First-principles data

Within ωB97M-V/SMD//B3LYP-D4, the third transition state in the aqueous cleavage of the B-N bond of B(NH2)(OH)-NHB(NH2)2 (a cluster model of boron nitride) by water (3 further explicit waters, in pure water, associative path; at this point: H transfer) is found to have a B–N(leaving group) Wiberg bond index of 0.70, an intrinsic atomic orbital (IAO) charge on the B center of 0.85 e and an IAO-derived partial atomic charge on the N being displaced of -0.81 e.